{"formula": "amorphous InGaZnO4", "case": "O atom (bonded to 3 In and 2 Ga; 3.79 Å from the defect) at an O vacancy (charge 0; the missing O was bonded to 2 In, 1 Ga and 1 Zn; nearest metals In at 2.1 Å, Zn at 2.2 Å, In at 2.3 Å, Ga at 2.4 Å and Zn at 3.3 Å)", "xc": "DFT-r2SCAN", "remark": "not checked against measurements; a learned potential made the glass; with the core hole its sign may differ", "initial-state O 1s core-level binding energy shift relative to the O average in the defect-free film [eV]": 0.62, "change in the atom's initial-state O 1s binding energy on introducing the defect [eV]": 0.17}